First-principles data

With r²SCAN, we obtain for the point defect P_Se (site 3 of 4) in a sheet of vanadium platinum selenide VPtSe4 (6.25% P-doped) (remark: doubtful) an E$_{vac}$ − E$_{CBM}$ of 4.81 eV. With PBEsol, we obtain for a (100) film of FeNi4 (about 7 Å thick ({211} on the underlying cubic axes)) an electron work function of 4.91 eV. With PBEsol, we obtain for YScZnIn in F-43m an atomic volume of 21.9 Å3/atom. With PBEsol, we obtain for a neutral In vacancy (site 1 of 7) in In7P6As in P1 (28-atom cell) a mean outward NN displacement Δr around the defect of -0.317 Å and a max. displacement of host atoms of 0.546 Å. Calculations on the K$_2$NaBi(10-10) surface in P6$_3$/mmc, #194 (14.8 Å slab) with HSE06 yield a calculated bandgap of 0.00 eV. Calculations on the Hf$_2$Pt$_3$(001) surface in I4/mmm, #139 (21.8 Å slab) with r²SCAN yield a surface energy per unit area of 2.18 J/m^2. With r²SCAN, we obtain for aluminum on the silicon site (site 4 of 5) in Ti$_3$Si$_5$C$_8$ in Pm, #6 (on 1 of 10 sublattice sites) a total magnetic moment per cell of 1 μB and a maximum spin magnetic moment on a single atom of 0.223 μB. With PBEsol, we obtain for the NbW$_4$(100) surface in C2/m, #12 (13.0 Å slab) an electron work function of 4.43 eV. Calculations on the (101) surface of HfTa5Mo4 in P4/mmm (6.3 Å film) with PBEsol yield an electron work function of 3.95 eV. In the lab, CuIn5S4Se4 (phase not stated) shows a band gap of 1.3 eV (film, spray-pyrolysed). Calculations on a neutral In vacancy (next to 4 Se) in CuIn5S4Se4 in P-42m (28-atom cell) with r²SCAN (remark: doubtful: the moment doesn't fit the electron count, so bands are partly filled on this k-mesh) yield a calculated maximum gap around the Fermi energy of 0.275 eV and a calculated HOMO-LUMO energy gap ΔE$_{HL}$ of 0.000 eV. With r²SCAN, we obtain for the Ag$_2$Zn$_2$TeO$_6$(010) surface in C2/m, #12 (4.6 Å slab) a calculated lowest direct band-gap energy E$_{dir}$ of 1.852 eV. Calculations on the Pu$_2$Pd$_2$In(100) surface in P4/mbm, #127 (3.7 Å slab) with HSE06 (remark: not the ground state) yield a DOS near E$_F$ (about ±0.2 eV) of 0.469 states/eV per atom, a spin polarization near E$_F$ of 12.96 % and a maximum spin magnetic moment on a single atom of 5.018 μB. Calculations on a neutral Pb vacancy (site 2 of 2) in MgPb2SnTe4 in P2/m (32-atom cell, from the pure elements) with HSE06 (remark: doubtful: it includes the strain energy of another functional's geometry) yield a formation energy E$_f$ of 1.44 eV. With r²SCAN, we obtain for Fe$_2$CoNi$_5$ in Cmmm, #65 a DOS near E$_F$ (about ±0.4 eV) of 0.528 states/eV per atom, a spin polarization near E$_F$ of -50.20 %, a Voigt–Reuss–Hill shear modulus of 109.0 GPa, an aggregate Young's modulus Y (VRH) of 279.1 GPa, a maximum spin magnetic moment on a single atom of 3.135 μB and an E$_{mix}$ (ref. Co$_3$Ni$_5$ and Fe$_3$Ni$_5$, both Cmmm) of -49.33 meV atom⁻¹. Calculations on the AgCuAu$_2$Sn$_2$(010) surface in Cmme, #67 (13.3 Å slab) with HSE06 (remark: doubtful: it includes the strain energy of another functional's geometry) yield a surface energy per unit area of 0.74 J/m^2. Calculations on Ta substituting for Zr (site 1 of 2) in HfZr6In in P-6m2 (16.7% Ta) with HSE06 yield a DOS near E$_F$ (about ±0.4 eV) of 0.676 states/eV per atom. Calculations on Cd$_3$ZnTe$_4$ in Cm, #8 with HSE06 yield an effective mass of electrons of 0.11 mₑ. Calculations on a (100) surface slab of BaAg$_2$Ge$_2$ (thickness ~9 Å, Au replacing the outermost Ag atoms) with r²SCAN (remark: doubtful) yield a DOS near E$_F$ (about ±0.2 eV) of 0.473 states/eV per atom. With HSE06, we obtain for aluminum on the cobalt site in CoSn$_2$ in I4/mcm, #140 (on 1 of 8 sublattice sites) (remark: doubtful: it includes the strain energy of another functional's geometry) a substitution energy of 0.11 eV. Calculations on Pt$_5$Al in P-62m, #189 with PET-OMat-S (machine-learned potential) yield a C$_{44}$ of 10.62 GPa, a Poisson's ratio ν$_H$ in the Hill approximation of 0.458, an isotropic aggregate V$_P$ of 3.701 km s⁻¹, a v$_t$ (polycrystal) of 1.026 km s⁻¹ and a Debye temperature from elastic wave velocities of 140.1 K. Calculations on the Zr$_2$CoGe(001) surface in P2$_1$/m, #11 (6.9 Å slab) with vdW-DF-cx yield a DOS near E$_F$ (about ±0.2 eV) of 0.963 states/eV per atom. With r²SCAN, we obtain for the SrMg$_2$Zn$_2$(100) surface in I4/mmm, #139 (11.0 Å slab) a surface energy per unit area of 0.80 J/m^2. With SevenNet-0 (machine-learned potential), we obtain for the MgSiO$_3$ post-perovskite(110) surface (5.2 Å slab) a surface energy per unit area of 0.73 J/m^2. With optPBE-vdW, we obtain for the SrAu$_2$AgZn$_2$(11-20) surface in P-3m1, #164 (8.9 Å slab) (remark: doubtful) a DOS near E$_F$ (about ±0.2 eV) of 0.428 states/eV per atom.